* AlTi$_{3}$C$_{2}$ in P6$_{3}$/mmc, No. 194, N$_{\mathrm{C}}$, 1 of 16 replaced: PBE density of states within about 0.4 eV of the Fermi level 0.330 states/eV per atom
* (001) W$_{3}$Ge$_{2}$Si$_{4}$ surface in C2/m, No. 12, t$_{film}$ = 13.7 Å: PBEsol work function 4.5 eV
* Sc$_{2}$Ge$_{2}$Se$_{2}$S$_{3}$ in P3m1, No. 156: SCAN mean electron effective mass 0.37 m_e
* (001) NaCl-type SrO surface, t$_{film}$ = 10.4 Å: PBE mean distance to the nearest neighbour 2.518 Å, distance between the film's outermost nuclei 7.741 Å, shortest distance between two atoms 2.505 Å